crystal & space group & system & method & remark & result \\
\hline
CaPtBr$_6$ & No. 148 & - & DFT-PBEsol & - & C$_{13}$ 22.17 GPa; C$_{33}$ 48.53 GPa; C$_{44}$ 15.23 GPa; Poisson's ratio (Voigt–Reuss–Hill average) 0.309; longitudinal sound speed in the polycrystalline material 2.849 km/s; polycrystalline transverse sound velocity 1.497 km/s \\
ZrMoS$_4$ & No. 6 & under biaxial strain of +3% in the (001) plane, other dimensions fixed & rVV10 & - & average DOS within approximately ±0.2 eV of the Fermi level 0.744 states/eV per atom; strain energy per atom 22.40 meV/atom; average of the two in-plane principal stresses (tension taken as positive) 5.506 GPa \\
Gd$_3$ScO & No. 221 & (001) biaxial strain, ε = -1.2% & rMS-RPBEl & not the ground state & net spin moment 4.44 Bohr magnetons per atom \\
NbIrCo$_2$ & No. 123 & (110) biaxial strain, ε = +0.8% & DFT (LDA) & - & cell volume per atom 12.7 Å³ per atom \\
Ta$_6$GeSi$_2$ & No. 189 & - & DFT-HSE06 & - & average DOS within approximately ±0.2 eV of the Fermi level 0.693 states/eV per atom \\
CsNaCdS$_2$ & No. 119 & - & DFT-PBEsol & - & E$_f$ -0.97 eV/atom \\
TaTiNi$_2$Ge$_4$ & No. 99 & pressurized to 10 GPa & DFT-HSE06 & - & theoretical band gap E$_g$ 0.00 eV \\
Au$_3$Al & No. 123 & - & DFT-r2SCAN & - & density 15.26 g/cm^3; average nearest-neighbor distance ⟨d$_{NN}$⟩ 2.859 angstrom; lattice parameter along the a axis 4.044 angstrom; unit-cell edge length c 4.113 angstrom; mean distance d$_{avg}$ of the 12 nearest atoms from the Au site 2.876 angstrom \\
NaLa2TaS4O2 & P1 & - & DFT-PBEsol & - & B$_0$ 46 GPa \\
orthorhombic Bi$_2$S$_3$ & - & - & PET-OMat-S+D3(BJ) (machine-learned potential) & - & lowest optical-branch frequency at the BZ center (negative for an imaginary mode) 35.61 1/cm \\
ordered Zr$_{0.75}$Ti$_{0.25}$Se$_2$ & No. 8 & - & DFT-HSE06 & - & theoretical band gap E$_g$ 1.16 eV \\
PbZn$_3$SeTe$_3$ & No. 25 & - & DFT (LDA) & - & E$_f$ -0.31 eV/atom \\
Ba$_2$Mn$_2$FeCoP$_4$ & No. 21 & pressurized to 9 GPa & PBEsol+DMFT & - & theoretical band gap E$_g$ 0.00 eV \\
CdB2O4 & Cccm & - & B3LYP & - & lowest optical-branch frequency at the BZ center (negative for an imaginary mode) 21.19 1/cm \\
BaGa$_2$PbO$_6$ & No. 148 & - & MACE-MPA-0 (machine-learned potential) & - & cell volume per atom 16.2 Å³ per atom \\
Ti$_4$PN$_2$S & No. 187 & - & DFT-r2SCAN & - & resistivity ρ at 300 K 24.1 uOhm cm \\
Li$_4$NCl & No. 166 & (0001) biaxial strain, ε = +1% & PBE0@PBE & - & theoretical lowest direct bandgap 3.748 eV \\
CaGaAlS$_4$ & No. 63 & - & DFT-r2SCAN & doubtful & harmonic mean of the directional hole effective masses 1.383 m₀ \\
Ga3BP3Sb & Amm2 & - & DFT-r2SCAN & - & lattice parameter along the a axis 3.819 angstrom; b lattice parameter 7.607 angstrom; unit-cell edge length c 10.87 angstrom; density 4.571 g/cm^3; average nearest-neighbor distance ⟨d$_{NN}$⟩ 2.208 angstrom \\
NaCs$_{2}$AsCl$_{6}$ & Fm-3m & - & DFT-HSE06 & - & theoretical band gap E$_g$ 3.94 eV \\
ordered K$_{0.75}$Rb$_{0.25}$ClF & No. 38 & - & HSE03 & - & electron band mass 1.55 m₀ \\
Cd$_3$Pt$_4$Ga & No. 139 & - & PET-OMAD-S (machine-learned potential) & - & B$_0$ 163 GPa \\
MgNbVO$_2$F$_8$ & No. 8 & - & rVV10 & - & lowest optical-branch frequency at the BZ center (negative for an imaginary mode) 41.86 1/cm \\
NaLiZnGeSe$_4$ & No. 7 & - & PET-MAD-S 1.6 (machine-learned potential) & - & B$_0$ 34 GPa \\